Computed values

With HISS, we obtain for Si_In + H near the interface of amorphous HfO2 on amorphous In3GaZn2O8 (3.3 Å deep in a-In3GaZn2O8, measured from interface 1) (remark: one site in one model; shallow levels aren't counted) a lowest-formation-energy charge state across the whole amorphous In3GaZn2O8 band gap of 2 e. Calculations on the gas-phase ion-pair formation e⁻ + MoMeF2 → MoMeF⁺ + F⁻ + e⁻ with PBE0-D3(BJ)//ωB97X-D3(BJ) (remark: not checked against measurements) yield a thermochemical threshold E_th(0 K) of 10.13 eV. Calculations on one impact of a neutral 15 eV Ar atom on bare Si(100) p(2x2) slab with tilted dimers (incidence: normal, impact parameters: 1.79 Å (first-layer Si) and 0.84 Å (Si, 1.4 Å deep), slab temperature: 0 K, depth origin: topmost host atom, positive downward) with r2SCAN molecular dynamics (remark: one trajectory, not a mean) yield a projectile depth d(t = 44.7 fs) of -0.03 Å, a projectile depth d(t = 53.8 fs) of 0.36 Å, a projectile depth d(t = 84.1 fs) of 0.67 Å, a projectile depth d(t = 108.1 fs) of 0.13 Å, a projectile depth d(t = 126.1 fs) of -0.46 Å and a projectile depth d(t = 162.1 fs) of -1.76 Å. Calculations on a surface Rh atom (bonded to 9 Rh, and to F of the adsorbate; level with the adsorbate-free surface's top heavy atom; one of 8 alike) beside reacted NF3 (split into N (on Rh) and 3 × F (on Rh)) on bare Rh(111) (coverage 1.01 per nm²) with RPBE ΔSCF on r2SCAN+rVV10 geometries (remark: its lab check passed, but had no case like this; other products may be lower) yield a Rh 3d5/2 core-electron binding energy (CEBE) from E_F on a scale anchored to one measured line of 306.85 eV and a Rh 3d5/2 core-level shift with respect to the substrate line of -0.37 eV. With LAK on r2SCAN geometries, we obtain for an O atom (bonded to 1 In and 2 Zn; 2.83 Å from the defect) at interstitial H (charge -1; as a hydroxyl; nearest metals Ga at 2.4 Å, Zn at 2.6 Å, In at 2.8 Å, Zn at 3.3 Å and Zn at 3.4 Å) in amorphous InGaZnO4 with a low mass density of 4.75 g cm⁻³ (remark: such values missed their lab check; a learned potential made the glass; metals trap two of the electrons, and in HSE06 such forms are almost never as stable as charge +1; includes a lasting rearrangement of the glass) a NQCC C_Q for ¹⁷O of 3.79 MHz. With RPBE, we obtain for a single Al adatom at an A step (with a square microfacet), with Mn in every second site of its edge, of Al(111) (remark: the same calculation in r2SCAN+rVV10 missed its lab check on barriers; the added element's arrangement is assumed) an activation energy for hopping down over the step edge, starting at the upper edge of 0.007 eV and a step-descent barrier by exchange, from the upper step edge of 0.007 eV. Calculations on a single gas-phase pair of neutral B and Hg atoms (projectile: Hg, target: B at rest, energy: lab frame, scattering: classical, potential: repulsive part, state: lowest found) with scalar-relativistic r2SCAN (remark: not checked against measurements) yield a S_n at 1956 eV of 519 eV Å², a S_n at 5867 eV of 912 eV Å², a S_n at 19556 eV of 1470 eV Å² and a S_n at 58668 eV of 1990 eV Å². Calculations on the removal of one surface atom as SiF3(g) on 4H-SiC(0001), with one H on each top Si atom, after adsorbing 4.1 HF per nm² (0.98 nm² surface cell) with HSE06//r2SCAN+rVV10 (remark: not checked against measurements; a rebuilt layer, which a real surface needn't reach; an upper bound; on the hexagonally stacked one of this polytype's two terraces) yield a removal energy of the most easily removed site found, with surface species providing any ligands of 3.99 eV. Calculations on Cu self-diffusion in the Σ5 (310)[001] symmetric tilt GB of fcc Cu with PBEsol (remark: the same calculation in r2SCAN missed its lab check) yield a copper vacancy migration barrier in the [001] direction of 0.49 eV, a copper vacancy migration barrier in the [1-30] direction of 0.58 eV, a diffusion barrier of the Cu self-interstitial along [001] of 0.31 eV and a diffusion barrier of the Cu self-interstitial along [1-30] of 0.73 eV. With HSE06 on r2SCAN+rVV10 geometries, we obtain for a Pbcn Hf0.5Zr0.5O2 (011) slab in vacuum (3 cation layers) (clean slab, Hf and Zr on alternating planes, indexed to a 4.9 × 5.7 × 5.2 Å bulk cell) (remark: not checked against measurements; it may have no barrier to the lower form; only metastable; the k-mesh can miss a band edge) an electron affinity (EA) from the bulk conduction band minimum, higher-vacuum-level face of 1.56 eV and an electron affinity χ of the lower-E_vac face, referenced to the bulk conduction band minimum of 1.11 eV. Calculations on the point defect P_{Ge} in zinc-blende GeSi (ordered structure, +1 charge state, defect concentration 1×10²⁰ cm⁻³, 300 K, RTA, electron-phonon scattering neglected) with HSE06 (partly with r2SCAN force constants) + T-matrix and Boltzmann transport (remark: the same calculation in r2SCAN missed its lab check on dopants that give free carriers; the real, disordered material conducts heat much less well) yield a phonon frequency at 50% cumulative lattice thermal conductivity of 1.9 THz and a phonon MFP Λ at κ_cum/κ_L = 50% of 990 nm. With PBE0-D3(BJ), we obtain for gaseous AlMe3(SMe2) a d(Al-C), centre to ligand of 1.974 Å, a d(Al-S), centre to ligand of 2.493 Å, an IAO partial charge of the central Al atom of 0.97 e and a QTAIM charge on the central Al of 2.32 e. Calculations on the aqueous [Bi(C3H4N2)(H2O)7]³⁺ ion (dodecahedral, singlet, ligand bound by 1 ring N, protonated at ring N; ligand, in any protonation state: imidazole) with ωB97M-V/SMD//B3LYP-D4 with no outer waters yield a Wiberg index of the bond between bismuth and the ligand's endocyclic nitrogen of 0.44, a lowest Wiberg index between bismuth and an aqua ligand of 0.15 and a highest Wiberg bond index (WBI) between Bi and a coordinated water molecule of 0.25. With ωB97M-V//ωB97X-D3(BJ), we obtain for the gas-phase dissociative electron attachment e⁻ + Rh(iPr-amd)(CO) → Rh(iPr-amd)⁻ + CO (iPr-amd: N,N'-diisopropylacetamidinato) (remark: not checked against measurements; a ground state's spin is unsure) a thermochemical threshold E_th(0 K) of 1.85 eV. With ωB97M-V//ωB97X-D3(BJ), we obtain for the gas-phase dissociation Ir(EtCp)(cod) → Ir(EtCp) + cod (cod: 1,5-cyclooctadiene) (remark: not checked against measurements) a bond dissociation energy at 0 K of 5.20 eV. Calculations on a single gas-phase pair of neutral Nb and Cd atoms (lowest electronic state found, relative to the separated-atom limit) with scalar-relativistic ωB97M-V (remark: not checked against measurements) yield a V(r = 2.2 Å) of 1.607 eV, a V(r = 2.4 Å) of 0.447 eV, a V(r = 2.6 Å) of -0.054 eV and a V(r = 2.8 Å) of -0.279 eV. With rev-vdW-DF2, we obtain for cyclo[C(C(C)(CH3))CHCHC(CH3)CHCH] adsorbed on Ru(0001) a net Bader charge of the adsorbate of -0.82 e, a Δφ on adsorption at 1.59 nm² per adsorbate of -0.83 eV and a top harmonic vibrational frequency of the adsorbed species of 3075 cm-1. Calculations on aqueous [WO2(OH)(H2O)3]⁺ (distorted octahedral, singlet) with ωB97M-V/SMD//B3LYP-D4 with no outer waters yield a WBI_min(W–O_oxo) of 1.73, a highest W–oxo Wiberg bond order of 1.74, a Wiberg bond index (WBI) between W and the hydroxo ligand of 0.89, a lowest Wiberg index between tungsten and an aqua ligand of 0.25 and a highest Wiberg bond index (WBI) between W and a coordinated water molecule of 0.34. Calculations on the reaction HfCp(OMe)3 → Hf(C5H5)(OMe)2* + OMe* (HfCp(OMe)3 = (cyclopentadienyl)trimethoxohafnium) at a full inhibitor layer of bis(dimethylamino)dimethylsilane (bound by SiMe2(NMe2)2 → SiC4H12N* + C2H6N*; 1.3 per nm²) on clean W(110) (1.48 nm² supercell) with r2SCAN+rVV10 (remark: not checked against measurements; the inhibitors move aside, over an unknown barrier) yield an E(adsorbed products) − E(separated reactants) of 0.72 eV. Calculations on a parallel bilayer of WS2 in AbA BcB stacking (under a vertical pressure of 0.5 GPa, sites lettered from the bottom, anions in capitals) with rev-vdW-DF2 (remark: not checked against measurements) yield an electrostatic potential step Δφ across the slab (vacuum above minus below) of -69.4 mV, an interlayer C-mode frequency (rigid-layer approximation) of 19.2 cm-1, an interlayer breathing mode frequency in the rigid-layer approximation of 32.6 cm-1, a VB1–VB2 splitting at K of 78 meV and an avg. ESP at upper-layer atoms minus avg. ESP at lower-layer atoms of -68.2 mV. Calculations on the reaction Ir(acac)(CO)2(g) + 12 N2O(g) → Ir(s) + 7 CO2(g) + 3/2 H2(g) + 12 N2(g) + 2 H2O(g) (acac: acetylacetonate) with ωB97M-V with measured sublimation enthalpies (remark: this method missed its lab check) yield a change in enthalpy on reaction, ΔH, at 298 K of -37.26 eV. Calculations on gaseous Zn(EtCp) (name: (ethylcyclopentadienyl)zinc) with ωB97M-V//ωB97X-D3(BJ) yield a proportion of Zn 4s character in the vertically ionised molecular orbital of 82 %, a proportion of C 2p character in the vertically ionised molecular orbital of 9 %, a proportion of the orbital vacated on vertical ionisation lying outside the occupied shells of the free atoms of 7 % and an rms radius of the orbital vacated by ionization without geometry relaxation of 1.8 Å. With r2SCAN+rVV10, we obtain for monoclinic (P21/c) ZrO2 with Y on 3.12% of the cation sites and Nb on 3.12% of the cation sites (stress-free, one quasi-random Zr30YNbO64 cell) (remark: not checked against measurements) a B_H of 164 GPa and a modulus of rigidity (Hill average) of 92 GPa. Calculations on the gas-phase dissociative electron attachment e⁻ + Mo(Me-amd)2 → Mo(Me-amd)⁻ + Me-amd (Me-amd: N,N'-dimethylacetamidinato) with r2SCAN-D4//ωB97X-D3(BJ) (remark: not checked against measurements; a ground state's spin is unsure) yield a thermochemical threshold E_th(0 K) of 4.00 eV.